Computed values

When ordered Na0.5Li0.5BO2 (space group Pc) is calculated with PBEsol, the mean distance from Li to its 4 nearest neighbours is 2.066 Å and the mean distance from Na to its 4 nearest neighbours is 2.328 Å. We ran PBEsol on ordered Na0.5Li0.5AgIn2S4 (space group C2) and found that its mean distance from Li to its 4 nearest neighbours is 2.477 Å and its mean distance from Na to its 4 nearest neighbours is 2.645 Å.